Relaxed structures from a DFT study of Zn at the coincidence interface of Ru(0001) with TiN(001)

They can include metastable forms and reference structures, such as a clean host or a free molecule. Learned potentials proposed many of the starting structures, and made any amorphous part.

A periodic cell (N44Ru95Ti44Zn), relaxed in r2SCAN with the first 38 atoms held:
184
Lattice="-2.7043 9.368 0 -10.8172 0 0 -0.429 -0.5017 21.4518" pbc="T T T"
Ti -2.168 0.465 18.149
N -4.201 0.799 18.135
Ti -6.295 1.341 18.107
N -8.354 1.766 18.148
Ti -3.885 2.95 18.144
N -5.932 3.42 18.097
Ti -7.97 3.885 18.119
Ti -5.561 5.494 18.135
N -7.658 6.037 18.132
Ti -9.691 6.379 18.146
N -5.207 7.596 18.126
Ti -7.274 8.098 18.121
N -9.36 8.602 18.129
N -10.891 -0.011 18.208
Ti -10.409 2.086 18.245
N -1.807 2.53 18.185
N -10.05 4.297 18.181
Ti -12.274 4.745 18.24
N -3.506 5.061 18.154
N -11.797 6.827 18.204
Ti -3.165 7.312 18.187
Ti -11.395 8.887 18.195
Ru -6.598 -0.209 20.249
Ru -7.976 2.171 20.239
Ru -5.228 7.061 20.241
Ru -3.906 0.036 20.282
Ru -2.406 2.287 20.295
Ru -9.383 4.516 20.277
Ru -3.836 4.66 20.254
Ru -7.951 6.779 20.281
Ru -1.024 -0.087 20.388
Ru -5.298 2.245 20.419
Ru -6.622 4.506 20.42
Ru -10.725 6.883 20.445
Ru -9.309 -0.116 20.604
Ru -13.286 6.917 20.571
Ru -10.657 2.24 20.667
Ru -11.979 4.565 20.661
Ru -4.788 1.169 0.981
Ru -2.077 1.171 1.022
Ru -3.433 3.524 1.033
Ru -7.496 5.828 1.01
Ru -4.788 5.886 1.005
Ru -8.831 8.17 1
Ru -6.146 8.226 0.953
Ru -7.461 1.162 1.063
Ru -8.818 3.526 1.118
Ru -6.149 3.497 1.053
Ru -3.454 8.199 1.06
Ru -10.212 1.179 1.204
Ru -11.581 3.511 1.202
Ru -10.172 5.869 1.151
Ru -2.116 5.856 1.155
Ru -11.549 8.21 1.186
Ru -6.123 0.381 3.172
Ru -3.427 0.381 3.164
Ru -0.75 0.375 3.232
Ru -7.482 2.722 3.183
Ru -4.776 2.725 3.175
Ru -2.103 2.708 3.209
Ru -8.836 5.072 3.207
Ru -6.122 5.075 3.175
Ru -3.45 5.063 3.205
Ru -10.187 7.421 3.221
Ru -7.475 7.42 3.156
Ru -4.795 7.415 3.17
Ru -8.84 0.396 3.253
Ru -10.192 2.739 3.265
Ru -11.549 5.084 3.263
Ru -12.915 7.416 3.259
Ru -7.49 1.158 5.327
Ru -4.758 1.158 5.284
Ru -8.847 3.513 5.346
Ru -6.127 3.5 5.303
Ru -3.4 3.521 5.344
Ru -7.487 5.847 5.277
Ru -4.75 5.872 5.33
Ru -8.839 8.192 5.301
Ru -6.105 8.206 5.314
Ru -10.2 1.165 5.391
Ru -2.057 1.168 5.383
Ru -11.552 3.509 5.376
Ru -10.19 5.86 5.374
Ru -2.089 5.854 5.384
Ru -11.556 8.203 5.387
Ru -3.425 8.196 5.39
Ru -6.096 5.076 7.333
Ru -7.464 7.407 7.333
Ru -6.128 0.385 7.367
Ru -7.5 2.706 7.373
Ru -4.738 2.717 7.358
Ru -8.847 5.054 7.439
Ru -3.395 0.384 7.478
Ru -2.071 2.707 7.547
Ru -10.171 2.76 7.536
Ru -3.443 5.046 7.544
Ru -11.521 5.086 7.515
Ru -10.215 7.426 7.485
Ru -4.782 7.401 7.533
Ru -8.834 0.421 7.561
Ru -0.705 0.353 7.594
Ru -12.887 7.408 7.577
Zn -6.116 3.51 9.316
Ru -7.455 5.882 9.335
Ru -4.789 1.144 9.415
Ru -8.789 8.183 9.399
Ru -7.385 1.179 9.589
Ru -11.456 3.574 9.582
Ru -2.008 5.805 9.604
Ru -6.266 8.204 9.595
Ru -10.125 1.309 9.71
Ru -3.468 3.417 9.747
Ru -8.739 3.598 9.734
Ru -4.886 5.787 9.703
Ru -3.396 8.014 9.741
Ru -11.503 8.324 9.747
Ru -2.054 1.02 9.765
Ru -10.126 5.925 9.778
Ti -4.155 0.815 11.817
N -6.345 1.304 11.795
N -3.83 3.052 11.848
N -8.076 3.828 11.832
N -5.529 5.572 11.819
Ti -7.732 6.042 11.767
Ti -5.16 7.639 11.847
N -7.254 8.134 11.799
Ti -9.445 8.611 11.803
Ti -10.87 0.023 11.871
N -2.114 0.52 11.871
Ti -8.446 1.744 11.861
N -10.479 2.086 11.869
Ti -1.76 2.628 11.856
Ti -5.923 3.403 11.874
Ti -10.158 4.233 11.882
N -12.218 4.711 11.891
Ti -3.449 5.147 11.864
N -9.786 6.355 11.858
Ti -11.85 6.783 11.899
N -3.125 7.317 11.868
N -11.482 8.883 11.873
N -4.222 0.874 13.912
Ti -6.31 1.303 13.92
N -8.399 1.716 13.95
Ti -3.837 2.993 13.934
N -5.941 3.426 13.894
Ti -8.04 3.877 13.928
Ti -5.571 5.543 13.915
N -7.658 5.978 13.902
Ti -9.749 6.396 13.947
N -5.201 7.684 13.938
Ti -7.293 8.099 13.926
N -9.378 8.531 13.918
N -10.853 0.016 13.967
Ti -2.125 0.469 13.955
Ti -10.493 2.111 13.982
N -1.755 2.576 13.966
N -10.122 4.267 13.972
Ti -12.206 4.707 13.991
N -3.478 5.134 13.959
N -11.84 6.823 13.969
Ti -3.112 7.29 13.981
Ti -11.474 8.921 13.968
Ti -4.211 0.828 16.02
N -6.302 1.295 16.032
N -3.844 2.983 16.047
Ti -5.931 3.418 15.99
N -8.025 3.856 16.037
N -5.568 5.546 16.035
Ti -7.654 6.012 16.019
Ti -5.194 7.645 16.043
N -7.288 8.104 16.033
Ti -9.374 8.569 16.036
Ti -10.85 0.028 16.08
N -2.123 0.434 16.061
Ti -8.395 1.724 16.055
N -10.485 2.144 16.105
Ti -1.751 2.592 16.094
Ti -10.119 4.246 16.093
N -12.198 4.693 16.111
Ti -3.479 5.117 16.062
N -9.743 6.405 16.057
Ti -11.83 6.811 16.076
N -3.102 7.248 16.088
N -11.469 8.959 16.085

A periodic cell (N44Ru95Ti44Zn), relaxed in r2SCAN with the first 38 atoms held:
184
Lattice="-2.7043 9.368 0 -10.8172 0 0 -0.429 -0.5017 21.4518" pbc="T T T"
Ti -2.168 0.465 18.149
N -4.201 0.799 18.135
Ti -6.295 1.341 18.107
N -8.354 1.766 18.148
Ti -3.885 2.95 18.144
N -5.932 3.42 18.097
Ti -7.97 3.885 18.119
Ti -5.561 5.494 18.135
N -7.658 6.037 18.132
Ti -9.691 6.379 18.146
N -5.207 7.596 18.126
Ti -7.274 8.098 18.121
N -9.36 8.602 18.129
N -10.891 -0.011 18.208
Ti -10.409 2.086 18.245
N -1.807 2.53 18.185
N -10.05 4.297 18.181
Ti -12.274 4.745 18.24
N -3.506 5.061 18.154
N -11.797 6.827 18.204
Ti -3.165 7.312 18.187
Ti -11.395 8.887 18.195
Ru -6.598 -0.209 20.249
Ru -7.976 2.171 20.239
Ru -5.228 7.061 20.241
Ru -3.906 0.036 20.282
Ru -2.406 2.287 20.295
Ru -9.383 4.516 20.277
Ru -3.836 4.66 20.254
Ru -7.951 6.779 20.281
Ru -1.024 -0.087 20.388
Ru -5.298 2.245 20.419
Ru -6.622 4.506 20.42
Ru -10.725 6.883 20.445
Ru -9.309 -0.116 20.604
Ru -13.286 6.917 20.571
Ru -10.657 2.24 20.667
Ru -11.979 4.565 20.661
Ru -4.796 1.175 0.986
Ru -2.084 1.176 1.025
Ru -6.159 3.497 1.036
Ru -3.442 3.53 1.037
Ru -7.5 5.833 1.025
Ru -4.796 5.892 1.007
Ru -8.837 8.175 0.995
Ru -6.151 8.231 0.951
Ru -7.471 1.171 1.068
Ru -8.826 3.531 1.12
Ru -10.181 5.878 1.146
Ru -3.463 8.204 1.061
Ru -10.219 1.183 1.204
Ru -11.591 3.514 1.199
Ru -2.121 5.864 1.151
Ru -11.556 8.215 1.19
Ru -6.137 0.395 3.163
Ru -3.443 0.396 3.167
Ru -0.765 0.388 3.235
Ru -7.497 2.733 3.193
Ru -4.789 2.735 3.177
Ru -2.121 2.721 3.213
Ru -8.847 5.086 3.195
Ru -6.137 5.087 3.176
Ru -3.465 5.074 3.19
Ru -10.203 7.431 3.227
Ru -7.488 7.429 3.156
Ru -4.808 7.427 3.187
Ru -8.852 0.41 3.255
Ru -10.209 2.749 3.261
Ru -11.567 5.094 3.258
Ru -12.93 7.431 3.26
Ru -7.511 1.185 5.335
Ru -4.778 1.181 5.293
Ru -8.866 3.522 5.344
Ru -6.144 3.516 5.284
Ru -7.503 5.864 5.298
Ru -4.774 5.885 5.326
Ru -8.859 8.209 5.288
Ru -6.125 8.222 5.308
Ru -10.226 1.184 5.39
Ru -2.081 1.183 5.386
Ru -11.574 3.525 5.373
Ru -3.42 3.54 5.365
Ru -10.224 5.88 5.354
Ru -2.105 5.876 5.378
Ru -11.571 8.221 5.394
Ru -3.458 8.214 5.391
Ru -6.122 5.097 7.342
Ru -7.491 7.437 7.322
Ru -6.148 0.398 7.357
Ru -7.531 2.748 7.401
Ru -4.763 2.751 7.388
Ru -8.886 5.077 7.381
Ru -8.875 0.44 7.547
Ru -3.432 0.399 7.498
Ru -2.088 2.721 7.548
Ru -10.198 2.782 7.546
Ru -11.545 5.123 7.52
Ru -3.459 5.087 7.52
Ru -10.228 7.44 7.485
Ru -0.74 0.383 7.599
Ru -12.917 7.439 7.563
Ru -4.827 7.419 7.56
Ru -6.132 3.511 9.338
Zn -7.525 5.87 9.315
Ru -4.861 1.228 9.428
Ru -8.83 8.257 9.392
Ru -7.405 1.21 9.546
Ru -11.492 3.624 9.59
Ru -2.02 5.875 9.586
Ru -6.291 8.195 9.625
Ru -10.179 1.358 9.734
Ru -8.755 3.577 9.716
Ru -4.961 5.81 9.737
Ru -3.438 8.059 9.727
Ru -2.103 1.032 9.759
Ru -3.47 3.446 9.759
Ru -10.189 5.969 9.756
Ru -11.539 8.329 9.766
Ti -4.146 0.786 11.81
N -6.323 1.274 11.806
Ti -8.428 1.742 11.849
N -3.797 3.039 11.849
Ti -5.845 3.366 11.775
N -8.056 3.819 11.819
N -5.512 5.562 11.833
N -7.233 8.101 11.785
Ti -9.436 8.579 11.809
Ti -10.854 0.004 11.878
N -2.104 0.507 11.876
N -10.463 2.07 11.869
Ti -1.741 2.609 11.865
Ti -10.141 4.239 11.883
N -12.184 4.68 11.909
Ti -3.427 5.154 11.851
Ti -7.667 5.976 11.875
N -9.756 6.341 11.854
Ti -11.822 6.76 11.89
N -3.105 7.302 11.861
Ti -5.144 7.637 11.859
N -11.469 8.873 11.871
N -4.207 0.859 13.913
Ti -6.298 1.295 13.926
N -8.385 1.706 13.944
Ti -3.825 2.988 13.938
N -5.929 3.413 13.896
Ti -8.012 3.843 13.919
Ti -5.544 5.515 13.925
N -7.645 5.964 13.9
Ti -9.743 6.388 13.946
N -5.187 7.674 13.944
Ti -7.28 8.091 13.916
N -9.364 8.516 13.917
N -10.842 0.006 13.968
Ti -2.115 0.462 13.96
Ti -10.479 2.103 13.981
N -1.74 2.564 13.969
N -10.104 4.255 13.972
Ti -12.197 4.688 13.994
N -3.46 5.123 13.956
N -11.827 6.813 13.971
Ti -3.096 7.278 13.98
Ti -11.46 8.917 13.964
Ti -4.205 0.824 16.021
N -6.296 1.291 16.032
N -3.84 2.978 16.046
Ti -5.924 3.406 16.009
N -8.017 3.847 16.036
N -5.559 5.537 16.037
Ti -7.648 6.002 15.998
Ti -5.188 7.645 16.044
N -7.281 8.101 16.031
Ti -9.37 8.564 16.034
Ti -10.841 0.02 16.079
N -2.116 0.43 16.062
Ti -8.388 1.724 16.055
N -10.478 2.138 16.105
Ti -1.744 2.585 16.095
Ti -10.112 4.243 16.092
N -12.19 4.688 16.113
Ti -3.474 5.114 16.065
N -9.739 6.4 16.058
Ti -11.825 6.803 16.079
N -3.096 7.243 16.088
N -11.463 8.954 16.083

A periodic cell (N44Ru95Ti44Zn), relaxed in r2SCAN with the first 38 atoms held:
184
Lattice="-2.7043 9.368 0 -10.8172 0 0 -0.429 -0.5017 21.4518" pbc="T T T"
Ti -2.168 0.465 18.149
N -4.201 0.799 18.135
Ti -6.295 1.341 18.107
N -8.354 1.766 18.148
Ti -3.885 2.95 18.144
N -5.932 3.42 18.097
Ti -7.97 3.885 18.119
Ti -5.561 5.494 18.135
N -7.658 6.037 18.132
Ti -9.691 6.379 18.146
N -5.207 7.596 18.126
Ti -7.274 8.098 18.121
N -9.36 8.602 18.129
N -10.891 -0.011 18.208
Ti -10.409 2.086 18.245
N -1.807 2.53 18.185
N -10.05 4.297 18.181
Ti -12.274 4.745 18.24
N -3.506 5.061 18.154
N -11.797 6.827 18.204
Ti -3.165 7.312 18.187
Ti -11.395 8.887 18.195
Ru -6.598 -0.209 20.249
Ru -7.976 2.171 20.239
Ru -5.228 7.061 20.241
Ru -3.906 0.036 20.282
Ru -2.406 2.287 20.295
Ru -9.383 4.516 20.277
Ru -3.836 4.66 20.254
Ru -7.951 6.779 20.281
Ru -1.024 -0.087 20.388
Ru -5.298 2.245 20.419
Ru -6.622 4.506 20.42
Ru -10.725 6.883 20.445
Ru -9.309 -0.116 20.604
Ru -13.286 6.917 20.571
Ru -10.657 2.24 20.667
Ru -11.979 4.565 20.661
Ru -4.798 1.178 0.987
Ru -2.091 1.178 1.028
Ru -6.166 3.502 1.038
Ru -3.45 3.533 1.039
Ru -7.507 5.834 1.008
Ru -4.803 5.894 1.012
Ru -8.845 8.179 1.012
Ru -6.16 8.234 0.952
Ru -7.474 1.175 1.063
Ru -8.835 3.537 1.125
Ru -10.185 5.878 1.148
Ru -2.129 5.863 1.146
Ru -3.468 8.21 1.06
Ru -10.226 1.186 1.207
Ru -11.598 3.515 1.199
Ru -11.566 8.221 1.185
Ru -6.145 0.398 3.162
Ru -3.456 0.402 3.183
Ru -0.778 0.396 3.242
Ru -7.508 2.743 3.187
Ru -4.802 2.744 3.179
Ru -2.133 2.727 3.215
Ru -8.859 5.089 3.206
Ru -6.146 5.092 3.179
Ru -3.481 5.081 3.193
Ru -10.211 7.438 3.21
Ru -7.498 7.435 3.162
Ru -4.822 7.435 3.168
Ru -8.868 0.416 3.261
Ru -10.218 2.757 3.267
Ru -11.579 5.096 3.254
Ru -12.948 7.436 3.252
Ru -7.53 1.198 5.317
Ru -4.793 1.193 5.294
Ru -6.158 3.527 5.293
Ru -10.236 5.875 5.348
Ru -7.52 5.87 5.281
Ru -4.786 5.905 5.348
Ru -8.874 8.213 5.304
Ru -6.145 8.231 5.314
Ru -10.24 1.194 5.399
Ru -2.113 1.19 5.393
Ru -11.596 3.532 5.375
Ru -8.882 3.541 5.359
Ru -3.443 3.544 5.368
Ru -2.121 5.882 5.37
Ru -11.604 8.232 5.365
Ru -3.47 8.226 5.391
Ru -6.175 0.419 7.325
Ru -6.135 5.114 7.342
Ru -7.509 7.447 7.344
Ru -7.543 2.748 7.398
Ru -4.792 2.755 7.425
Ru -8.915 5.103 7.428
Ru -10.273 7.443 7.396
Ru -8.89 0.446 7.548
Ru -3.481 0.404 7.542
Ru -10.237 2.796 7.547
Ru -11.569 5.123 7.516
Ru -3.466 5.094 7.52
Ru -4.84 7.453 7.532
Ru -0.773 0.397 7.602
Ru -2.117 2.731 7.559
Ru -12.928 7.464 7.563
Ru -6.194 3.592 9.343
Ru -7.489 5.852 9.331
Zn -8.935 8.22 9.345
Ru -4.919 1.212 9.49
Ru -7.458 1.263 9.523
Ru -11.536 3.654 9.617
Ru -2.031 5.908 9.578
Ru -10.222 1.347 9.734
Ru -3.516 3.446 9.737
Ru -8.752 3.592 9.721
Ru -4.922 5.84 9.722
Ru -3.425 8.115 9.71
Ru -6.413 8.202 9.704
Ru -2.139 1.04 9.771
Ru -10.17 5.934 9.767
Ru -11.591 8.345 9.753
Ti -4.125 0.786 11.831
N -6.291 1.258 11.763
N -3.786 3.04 11.849
Ti -5.834 3.328 11.763
N -8.056 3.796 11.82
N -5.485 5.568 11.82
Ti -7.661 6.009 11.762
N -7.217 8.094 11.814
Ti -10.821 -0.01 11.887
N -2.082 0.498 11.878
Ti -8.418 1.714 11.85
N -10.45 2.059 11.87
Ti -1.736 2.595 11.864
Ti -10.13 4.231 11.877
N -12.171 4.667 11.89
Ti -3.409 5.153 11.858
N -9.738 6.349 11.851
Ti -11.806 6.76 11.897
N -3.083 7.294 11.866
Ti -5.119 7.645 11.851
Ti -9.389 8.557 11.892
N -11.442 8.866 11.875
N -4.194 0.856 13.922
Ti -6.286 1.294 13.921
N -8.371 1.699 13.941
Ti -3.818 2.992 13.941
N -5.919 3.41 13.889
Ti -7.998 3.852 13.909
Ti -5.545 5.511 13.908
N -7.63 5.956 13.9
Ti -9.719 6.369 13.947
N -5.171 7.668 13.943
Ti -7.251 8.071 13.936
N -9.353 8.513 13.919
N -10.828 0.001 13.973
Ti -2.101 0.46 13.96
Ti -10.464 2.102 13.981
N -1.731 2.561 13.969
N -10.093 4.25 13.969
Ti -12.185 4.681 13.988
N -3.451 5.119 13.954
N -11.813 6.807 13.972
Ti -3.089 7.269 13.984
Ti -11.453 8.91 13.969
Ti -4.199 0.826 16.021
N -6.291 1.291 16.03
N -3.835 2.977 16.046
Ti -5.919 3.405 16.008
N -8.01 3.847 16.032
N -5.556 5.535 16.032
Ti -7.64 5.992 16.018
Ti -5.185 7.641 16.044
N -7.273 8.094 16.036
Ti -9.362 8.559 16.014
Ti -10.834 0.017 16.082
N -2.11 0.427 16.063
Ti -8.383 1.725 16.052
N -10.472 2.137 16.104
Ti -1.737 2.584 16.094
Ti -10.106 4.243 16.093
N -12.185 4.685 16.11
Ti -3.468 5.11 16.062
N -9.732 6.394 16.059
Ti -11.818 6.798 16.076
N -3.09 7.239 16.091
N -11.458 8.952 16.086

A periodic cell (N44Ru95Ti44Zn), relaxed in r2SCAN with the first 38 atoms held:
184
Lattice="-2.7043 9.368 0 -10.8172 0 0 -0.429 -0.5017 21.4518" pbc="T T T"
Ti -2.168 0.465 18.149
N -4.201 0.799 18.135
Ti -6.295 1.341 18.107
N -8.354 1.766 18.148
Ti -3.885 2.95 18.144
N -5.932 3.42 18.097
Ti -7.97 3.885 18.119
Ti -5.561 5.494 18.135
N -7.658 6.037 18.132
Ti -9.691 6.379 18.146
N -5.207 7.596 18.126
Ti -7.274 8.098 18.121
N -9.36 8.602 18.129
N -10.891 -0.011 18.208
Ti -10.409 2.086 18.245
N -1.807 2.53 18.185
N -10.05 4.297 18.181
Ti -12.274 4.745 18.24
N -3.506 5.061 18.154
N -11.797 6.827 18.204
Ti -3.165 7.312 18.187
Ti -11.395 8.887 18.195
Ru -6.598 -0.209 20.249
Ru -7.976 2.171 20.239
Ru -5.228 7.061 20.241
Ru -3.906 0.036 20.282
Ru -2.406 2.287 20.295
Ru -9.383 4.516 20.277
Ru -3.836 4.66 20.254
Ru -7.951 6.779 20.281
Ru -1.024 -0.087 20.388
Ru -5.298 2.245 20.419
Ru -6.622 4.506 20.42
Ru -10.725 6.883 20.445
Ru -9.309 -0.116 20.604
Ru -13.286 6.917 20.571
Ru -10.657 2.24 20.667
Ru -11.979 4.565 20.661
Ru -6.142 8.22 0.95
Ru -4.783 1.171 0.998
Ru -2.07 1.17 1.018
Ru -6.15 3.492 1.038
Ru -3.428 3.521 1.027
Ru -7.491 5.827 1.016
Ru -4.784 5.883 1.006
Ru -8.826 8.165 0.994
Ru -7.458 1.16 1.065
Ru -8.813 3.52 1.121
Ru -10.168 5.867 1.148
Ru -3.451 8.197 1.057
Ru -10.205 1.176 1.205
Ru -11.579 3.507 1.203
Ru -2.107 5.855 1.153
Ru -11.544 8.207 1.185
Ru -6.115 0.375 3.163
Ru -3.421 0.378 3.162
Ru -0.737 0.369 3.228
Ru -7.475 2.716 3.191
Ru -4.767 2.719 3.176
Ru -2.096 2.704 3.222
Ru -8.826 5.068 3.199
Ru -6.114 5.073 3.173
Ru -3.445 5.059 3.186
Ru -10.18 7.415 3.22
Ru -7.467 7.413 3.167
Ru -4.783 7.407 3.169
Ru -8.829 0.39 3.256
Ru -10.183 2.734 3.266
Ru -11.539 5.077 3.263
Ru -12.904 7.411 3.257
Ru -7.479 1.158 5.329
Ru -4.749 1.153 5.305
Ru -6.121 3.492 5.279
Ru -3.39 3.519 5.344
Ru -7.476 5.842 5.288
Ru -4.735 5.865 5.337
Ru -8.828 8.176 5.295
Ru -6.096 8.186 5.298
Ru -10.186 1.157 5.393
Ru -2.038 1.165 5.362
Ru -11.545 3.496 5.376
Ru -8.824 3.497 5.358
Ru -2.068 5.849 5.381
Ru -10.184 5.859 5.37
Ru -11.538 8.192 5.396
Ru -3.411 8.189 5.385
Ru -6.082 5.069 7.327
Ru -7.45 7.402 7.35
Ru -6.114 0.36 7.358
Ru -3.375 0.356 7.398
Ru -7.483 2.692 7.42
Ru -4.727 2.726 7.363
Ru -8.848 5.049 7.426
Ru -10.157 2.742 7.527
Ru -3.417 5.043 7.52
Ru -11.508 5.069 7.515
Ru -10.186 7.421 7.51
Ru -4.759 7.404 7.53
Ru -0.693 0.349 7.593
Ru -8.821 0.405 7.561
Ru -2.069 2.682 7.551
Ru -12.866 7.389 7.585
Ru -6.11 3.548 9.334
Ru -7.435 5.811 9.327
Zn -4.738 1.171 9.367
Ru -8.766 8.18 9.444
Ru -7.343 1.204 9.612
Ru -11.469 3.531 9.569
Ru -1.982 5.77 9.615
Ru -6.204 8.152 9.573
Ru -10.11 1.282 9.696
Ru -4.896 5.817 9.71
Ru -10.107 5.927 9.748
Ru -3.364 8.015 9.743
Ru -11.47 8.289 9.749
Ru -2.033 1.027 9.753
Ru -3.448 3.41 9.761
Ru -8.695 3.551 9.751
Ti -7.739 6.078 11.748
N -6.353 1.3 11.821
Ti -5.898 3.38 11.756
N -8.095 3.82 11.827
N -5.528 5.597 11.818
N -7.275 8.149 11.79
Ti -9.452 8.607 11.821
Ti -10.886 0.037 11.873
N -2.135 0.526 11.871
Ti -4.188 0.823 11.9
Ti -8.459 1.728 11.865
N -10.494 2.094 11.873
Ti -1.767 2.625 11.87
N -3.837 3.041 11.851
Ti -10.175 4.23 11.887
N -12.225 4.718 11.885
Ti -3.456 5.159 11.853
N -9.793 6.351 11.854
Ti -11.853 6.791 11.894
N -3.132 7.327 11.873
Ti -5.165 7.664 11.859
N -11.491 8.888 11.875
N -4.225 0.874 13.918
Ti -6.333 1.319 13.944
Ti -3.851 3.012 13.938
N -5.951 3.431 13.893
Ti -8.029 3.876 13.904
Ti -5.582 5.532 13.908
N -7.664 5.978 13.896
Ti -9.752 6.386 13.949
N -5.209 7.691 13.939
Ti -7.299 8.097 13.925
N -9.386 8.533 13.927
N -10.86 0.019 13.97
Ti -2.125 0.471 13.959
N -8.409 1.718 13.951
Ti -10.491 2.122 13.987
N -1.763 2.581 13.972
N -10.125 4.268 13.968
Ti -12.216 4.714 13.987
N -3.485 5.137 13.953
N -11.845 6.825 13.969
Ti -3.119 7.291 13.982
Ti -11.483 8.918 13.97
Ti -4.214 0.832 16.001
N -6.306 1.299 16.04
N -3.849 2.988 16.047
Ti -5.937 3.425 16.012
N -8.026 3.857 16.031
N -5.572 5.545 16.031
Ti -7.654 6.011 16.019
Ti -5.197 7.645 16.043
N -7.291 8.103 16.035
Ti -9.379 8.563 16.038
Ti -10.853 0.03 16.081
N -2.124 0.435 16.065
Ti -8.394 1.726 16.053
N -10.488 2.146 16.108
Ti -1.753 2.594 16.093
Ti -10.121 4.25 16.09
N -12.2 4.695 16.109
Ti -3.483 5.117 16.063
N -9.746 6.405 16.058
Ti -11.834 6.811 16.076
N -3.105 7.249 16.089
N -11.472 8.959 16.086

A periodic cell (N44Ru95Ti44Zn), relaxed in r2SCAN with the first 38 atoms held:
184
Lattice="-2.7043 9.368 0 -10.8172 0 0 -0.429 -0.5017 21.4518" pbc="T T T"
Ti -2.168 0.465 18.149
N -4.201 0.799 18.135
Ti -6.295 1.341 18.107
N -8.354 1.766 18.148
Ti -3.885 2.95 18.144
N -5.932 3.42 18.097
Ti -7.97 3.885 18.119
Ti -5.561 5.494 18.135
N -7.658 6.037 18.132
Ti -9.691 6.379 18.146
N -5.207 7.596 18.126
Ti -7.274 8.098 18.121
N -9.36 8.602 18.129
N -10.891 -0.011 18.208
Ti -10.409 2.086 18.245
N -1.807 2.53 18.185
N -10.05 4.297 18.181
Ti -12.274 4.745 18.24
N -3.506 5.061 18.154
N -11.797 6.827 18.204
Ti -3.165 7.312 18.187
Ti -11.395 8.887 18.195
Ru -6.598 -0.209 20.249
Ru -7.976 2.171 20.239
Ru -5.228 7.061 20.241
Ru -3.906 0.036 20.282
Ru -2.406 2.287 20.295
Ru -9.383 4.516 20.277
Ru -3.836 4.66 20.254
Ru -7.951 6.779 20.281
Ru -1.024 -0.087 20.388
Ru -5.298 2.245 20.419
Ru -6.622 4.506 20.42
Ru -10.725 6.883 20.445
Ru -9.309 -0.116 20.604
Ru -13.286 6.917 20.571
Ru -10.657 2.24 20.667
Ru -11.979 4.565 20.661
Ru -4.792 1.174 0.987
Ru -2.082 1.175 1.024
Ru -6.157 3.498 1.038
Ru -3.44 3.529 1.034
Ru -7.498 5.831 1.012
Ru -4.794 5.891 1.002
Ru -8.835 8.172 1.001
Ru -6.149 8.228 0.955
Ru -7.466 1.167 1.065
Ru -8.823 3.528 1.118
Ru -10.176 5.874 1.143
Ru -3.462 8.203 1.056
Ru -10.218 1.182 1.199
Ru -11.59 3.512 1.196
Ru -2.117 5.86 1.156
Ru -11.552 8.215 1.183
Ru -8.846 0.407 3.248
Ru -6.13 0.386 3.163
Ru -3.438 0.392 3.17
Ru -0.763 0.387 3.226
Ru -7.49 2.73 3.181
Ru -4.787 2.731 3.176
Ru -2.115 2.718 3.216
Ru -8.838 5.081 3.192
Ru -6.131 5.082 3.174
Ru -3.465 5.073 3.192
Ru -12.928 7.427 3.247
Ru -10.194 7.429 3.219
Ru -7.482 7.424 3.161
Ru -4.804 7.423 3.179
Ru -10.2 2.746 3.257
Ru -11.56 5.088 3.254
Ru -7.504 1.171 5.327
Ru -4.772 1.175 5.295
Ru -8.86 3.52 5.349
Ru -6.142 3.513 5.29
Ru -10.2 5.875 5.345
Ru -7.498 5.851 5.287
Ru -4.777 5.883 5.334
Ru -8.857 8.192 5.304
Ru -6.116 8.215 5.322
Ru -10.218 1.174 5.383
Ru -2.075 1.178 5.386
Ru -11.57 3.508 5.361
Ru -3.423 3.525 5.351
Ru -2.099 5.871 5.382
Ru -11.555 8.216 5.363
Ru -3.45 8.213 5.383
Ru -7.48 7.421 7.345
Ru -6.146 0.389 7.356
Ru -7.524 2.721 7.393
Ru -4.762 2.733 7.401
Ru -8.887 5.073 7.433
Ru -6.121 5.087 7.363
Ru -3.42 0.393 7.497
Ru -2.094 2.719 7.545
Ru -10.198 2.763 7.522
Ru -11.54 5.097 7.454
Ru -3.462 5.065 7.476
Ru -12.909 7.445 7.486
Ru -10.245 7.429 7.492
Ru -4.792 7.42 7.546
Ru -8.869 0.423 7.557
Ru -0.729 0.364 7.6
Ru -6.155 3.515 9.336
Ru -7.493 5.867 9.333
Ru -4.845 1.188 9.433
Ru -8.824 8.225 9.387
Zn -2.064 5.802 9.507
Ru -7.413 1.195 9.552
Ru -11.497 3.586 9.556
Ru -6.28 8.178 9.624
Ru -10.175 1.343 9.727
Ru -8.772 3.594 9.722
Ru -4.96 5.795 9.715
Ru -10.107 5.936 9.75
Ru -2.061 1.018 9.771
Ru -3.492 3.407 9.753
Ru -3.387 7.989 9.759
Ru -11.487 8.347 9.762
Ti -4.141 0.8 11.819
N -6.326 1.283 11.804
Ti -5.838 3.397 11.765
N -8.083 3.818 11.82
N -5.505 5.574 11.827
Ti -7.716 6.021 11.776
N -9.774 6.348 11.848
N -7.229 8.123 11.8
Ti -9.44 8.588 11.804
Ti -10.849 0.01 11.87
N -2.098 0.518 11.877
Ti -8.43 1.752 11.856
N -10.467 2.075 11.872
Ti -1.748 2.634 11.856
N -3.8 3.049 11.851
Ti -10.174 4.248 11.877
Ti -3.411 5.161 11.895
Ti -11.857 6.758 11.919
N -3.099 7.295 11.877
Ti -5.136 7.633 11.855
N -11.471 8.877 11.872
N -12.207 4.707 11.975
N -4.209 0.867 13.913
Ti -6.3 1.307 13.92
N -8.386 1.712 13.944
Ti -3.831 2.988 13.944
N -5.933 3.421 13.892
Ti -8.017 3.866 13.913
Ti -5.566 5.524 13.919
N -7.648 5.971 13.9
N -5.188 7.679 13.942
Ti -7.282 8.092 13.922
N -9.366 8.525 13.918
N -10.842 0.011 13.966
Ti -2.114 0.469 13.957
Ti -10.479 2.104 13.981
N -1.743 2.57 13.972
N -10.108 4.26 13.973
Ti -12.192 4.691 14.018
N -3.472 5.127 13.968
Ti -9.734 6.393 13.95
N -11.825 6.822 13.976
Ti -3.1 7.29 13.991
Ti -11.458 8.923 13.96
Ti -4.206 0.827 16.02
N -6.297 1.294 16.03
N -3.842 2.981 16.048
Ti -5.928 3.413 16.01
N -8.018 3.853 16.033
N -5.564 5.54 16.037
Ti -7.648 6.004 16.015
Ti -5.191 7.646 16.045
N -7.283 8.101 16.032
Ti -9.367 8.567 16.035
Ti -10.843 0.022 16.081
N -2.118 0.432 16.062
Ti -8.388 1.729 16.053
N -10.478 2.141 16.106
Ti -1.742 2.587 16.099
Ti -10.113 4.244 16.097
N -12.191 4.69 16.129
Ti -3.476 5.117 16.062
N -9.738 6.403 16.059
Ti -11.824 6.806 16.074
N -3.098 7.247 16.093
N -11.463 8.958 16.083
